At the harmonic transition-state theory on rev-vdW-DF2 level, dissociation of adsorbed N<sub>2</sub> into 2 adsorbed N atoms on Mo(321) (remark: this method missed its lab check on barriers) shows a log10 of the forward rate constant in s⁻¹ (200 °C) of 11.0, a log10 of the forward rate constant in s⁻¹ (300 °C) of 11.4, a log10 of the forward rate constant in s⁻¹ (400 °C) of 11.7, a log10 of the backward rate constant in s⁻¹ (300 °C, per site at unit coverages) of -2.0 and a log10 of the reaction probability per collision from the gas (300 °C) of 0.0.